hydroxylated β-Ga2O3(010) (5.8 terminal OH/nm², 5.8 bridging OH/nm²), F atom (bonded to Mo; F-Mo 1.86 Å) of intact adsorbed MoF6, adsorption density 0.73 nm⁻² | r2SCAN on r2SCAN+rVV10 geometries (remark: at best metastable, as a reacted form is lower; a bond of the surface opens) | Bader charge of F (ground state): -0.55 e